[LAK on r2SCAN geometries] InGaZnO4 (amorphous, low density, 5.53 g/cm³), H atom (neighbours Ga at 1.58 Å (which has 3 O); nearest O at 2.44 and 2.61 Å) at an O vacancy holding one H (charge 0; as H on metal; the missing O was bonded to 1 In, 2 Ga and 1 Zn; nearest metals Ga at 1.8 Å, In at 2.5 Å, Ga at 2.6 Å, Zn at 2.6 Å and Zn at 3.3 Å) (remark: a learned potential made the glass; it may ionize in a larger cell; this form is never the stable one in HSE06): s-like net spin within the atom's PAW radius = 0.003 electrons